DFT results

NaCl-type MgO with 2 Be substituted for Mg per 16 formula units, (111)-oriented film, -1% biaxial epitaxial strain, one SQS supercell, P1 symmetry, apc ≤ bpc ≤ cpc by PBEsol on r2SCAN+rVV10 geometries (remark: not checked against measurements) => mean Born effective charge of Be along a 1.95 e, mean Born effective charge of Be along b 1.96 e, mean Born effective charge of Be along c 2.01 e, mean Born effective charge of Mg along a 1.96 e, mean Born effective charge of Mg along b 1.96 e, mean Born effective charge of Mg along c 1.96 e
Sc substituting for Al paired with an N vacancy at the 180° domain wall on (10-10) in wurtzite AlN, zigzag inversion domain wall IDB*, charge +1, defect on sites (0.333, 0.667, 0) and (0.333, 0.667, -0.5) of the non-polar prototype cell, one defect in every 93 Å² of wall plane, wall held planar throughout its motion by HSE06 on r2SCAN+rVV10 geometries (remark: not checked against measurements; uncorrected for its images' field, which can attract the wall) => barrier for the wall to step through the defect (easier direction) 3.023 eV, barrier for the wall to step through the defect (harder direction) 3.345 eV, highest overall climb for the wall to pass the defect (easier direction) 3.353 eV, highest overall climb for the wall to pass the defect (harder direction) 3.554 eV
Si2N2O (amorphous), reaction Si-N + HF → Si-F + H-N of one molecule with one Si-N bond, at one 1.63 Å bond picked for a low transition state, with the attacked Si bonded to 3 N and 1 O, and the leaving N to 2 Si at an angle of 126° to the bond, before the molecule comes by r2SCAN+rVV10 (remark: a learned potential made the glass) => Bader charge of the attacked Si 3.14 e, Bader charge of the leaving N -2.24 e
clean anatase TiO2(101) surface, ordered monolayer of the alcohol C8H18O (R-OH → RO* + H*, R = octyl, H* on a surface anion) by optB88-vdW on rev-vdW-DF2 geometries (remark: not checked against measurements; a small difference, which magnifies errors; at one density or more, protons moved, so the layer isn't quite the equation's product) => reaction energy per added molecule (on going from 2.58 to 3.45 per nm², negative if favourable) -1.6 eV, reaction energy per added molecule (on going from 3.45 to 5.17 per nm², negative if favourable) -2.1 eV
clean AlN(000-1) with a 2×2 Al-adatom reconstruction, neutral Ga atom on Al's site, 1.00 nm² slab cell by ωB97M-V//r2SCAN+rVV10 (remark: r2SCAN+rVV10 missed its lab check) => segregation energy from the sixth atomic layer to the second atomic layer (negative if favourable) -0.11 eV, segregation energy from the sixth atomic layer to the fourth atomic layer (negative if favourable) 0.00 eV
4H-SiC (space group P6_3mc), Al–C complex (Al_{Si}–C_{Si}), 4H polytype, charge -1, C1 symmetry, local vibrational mode: the highest of 3, mostly of atoms other than the defect's C, in a phonon gap by HSE06 at r2SCAN's lattice (remark: its lab check passed, but had no case like this) => harmonic wavenumber 726 cm-1
Ca–Hf pair (neutral atoms, isolated), lowest state identified, negative values mean the hafnium end is negative by scalar-relativistic r2SCAN => dipole moment (0.7 Å apart) -0.88 D, dipole moment (0.8 Å apart) -0.07 D, dipole moment (0.9 Å apart) -0.81 D, dipole moment (1 Å apart) -0.35 D, dipole moment (1.1 Å apart) -0.06 D, dipole moment (1.2 Å apart) -0.22 D
Si(111) surface with each topmost Si atom bonded to one H atom, etch step (*Si)3Si• + CH3F(g) → (*Si)3SiF + CH3(g) (the dangling bond taking F from CH3F), periodic slab with a lateral area of 1.15 nm² by HSE06-D3(BJ)//r2SCAN+rVV10 with a ωB97M-V cluster correction (remark: not checked against measurements) => adsorption energy before reaction (negative if bound) -0.14 eV, reaction energy (from the separated reactants to the separated products) -0.94 eV, reaction energy (from the separated reactants to the adsorbed products, before desorption) -1.06 eV, desorption energy of the gaseous product 0.12 eV
gaseous SnMe2(NH2)⁻, singlet, anion of: amidodimethyltin by ωB97X-D3(BJ) => zero-point energy 2.565 eV
HfZrO4 (space group Pc), Si migration by the interstitial mechanism, an ordered alloy, path: the lowest for long-range travel along one line, charge +4 by DFT-PBEsol (remark: not checked against measurements) => migration barrier 2.06 eV
polar o-phase (Pca21) Hf0.5Zr0.5O2 (111) layer between two grounded Al (111) contacts, thickness = 6 cation planes, ordered alloy configuration, misfit strain applied to the fcc Al electrodes, abrupt interfaces and a single domain assumed, polarization w.r.t. nonpolar cubic fluorite by r2SCAN+rVV10 (remark: the same calculation in HSE06 missed its lab check) => electron barrier (interface that the polarization points away from) 1.00 eV, electron barrier (interface that the polarization points toward) 1.08 eV, hole barrier (interface that the polarization points away from) 3.58 eV, hole barrier (interface that the polarization points toward) 3.51 eV
near-interfacial V_O defect containing 2 added H atoms, a-Al2O3 on a-InGaZnO4, 0.2 angstroms inside the InGaZnO4 (amorphous) from interface 1 by DFT-r2SCAN (remark: one site in one model; the passivant doesn't stay bonded at the defect; its depth differs with its charge; this method missed its lab check) => O-H bond length (charge state +4) 0.970 Å, harmonic O-H stretch wavenumber (charge state +4) 3684 cm-1, anharmonic O-H stretch wavenumber (charge state +4) 3508 cm-1, harmonic O-D stretch wavenumber (charge state +4) 2682 cm-1, anharmonic O-D stretch wavenumber (charge state +4) 2588 cm-1